rhombohedral PdPt4Te8 (space group R-3m, No. 166)
functional: r2SCAN+rVV10
Pd 4d PDOS at E_F (states/eV/Pd atom): 0.53
Pt 5d PDOS at E_F (states/eV/Pt atom): 0.19
Te 5s PDOS at E_F (states/eV/Te atom): 0.016
Te 5p PDOS at E_F (states/eV/Te atom): 0.41

Sn6Se5S (space group C2/m)
functional: r2SCAN+rVV10
Sn 5s PDOS at E_F (states/eV/Sn atom): 0.001
Sn 5p PDOS at E_F (states/eV/Sn atom): 0.002
Se 4p PDOS at E_F (states/eV/Se atom): 0.001
S 3p PDOS at E_F (states/eV/S atom): 0.001